| Compound | Space group | Theory | Result |
|---|---|---|---|
| ZrVCr | Imma | r²SCAN | reflectance at 450 nm 57 %; reflectance at 550 nm 59 %; reflectance at 633 nm 65 %; reflectance at 650 nm 65 % |
| FrSbS₂ | C2/c | r2SCAN+rVV10 | nearest-neighbour bond length d(Sb–S) 2.43 angstrom; nearest-neighbour bond length d(Fr–S) 3.58 angstrom |
| Al₈Cu₄Yb | I4/mmm | r²SCAN | Al 3p orbital occupancy per atom 2.3; occupied Al 3p band center relative to the Fermi level -4.33 eV |
| SrCaBiSbO6 | P222 | HSE06 | theoretical direct band gap 3.81 eV; theoretical Eg (with SOC) 2.79 eV; theoretical SOC-corrected minimum direct gap 3.31 eV |
| Ag₂Mg₃Y₃ | P6̄2m | r²SCAN | reflectance at 450 nm 52 %; reflectance at 550 nm 64 %; reflectance at 633 nm 60 %; reflectance at 650 nm 59 % |
| YSr₂AsO₆ | R3̄ | r²SCAN | mean atoms-in-molecules (AIM) basin volume for Sr 16.3 Å^3; mean atoms-in-molecules (AIM) basin volume for Y 11.6 Å^3; mean atoms-in-molecules (AIM) basin volume for As 5.8 Å^3; mean atoms-in-molecules (AIM) basin volume for O 13.2 Å^3 |
| CrIn₂SrF₈ | P1̄ | r2SCAN+U | depth of the other spin channel's band edge below the valence band maximum 0.94 eV; opposite-spin CBM relative to the overall CBM 0.05 eV |
| HfNiRhIr | Pmmm | r²SCAN | Hf 5d orbital occupancy per atom 3.0; occupied Hf 5d band center relative to the Fermi level -3.17 eV; Ni 3d orbital occupancy per atom 8.8; occupied Ni 3d band center relative to the Fermi level -1.83 eV; Rh 4d orbital occupancy per atom 8.3; occupied Rh 4d band center relative to the Fermi level -2.80 eV |
| Ni₂HfLaSi₂ | P3̄m1 | r²SCAN | nearest-neighbour bond length d(Ni–Si) 2.38 angstrom; nearest-neighbour bond length d(Hf–Ni) 2.68 angstrom; nearest-neighbour bond length d(La–Si) 3.19 angstrom |
| Ba2BiSbO6 | Fm-3m | HSE06 | theoretical bandgap 2.7 eV |
| Mn₂CuRb₃Cl₉ | C2/m | r2SCAN+U | volume 25 A^3/atom |
| In₄Pt₂LaSr | Amm2 | r²SCAN | single-crystal elastic constant C44 20.6 GPa; single-crystal elastic constant C55 30.4 GPa; single-crystal elastic constant C66 61.0 GPa |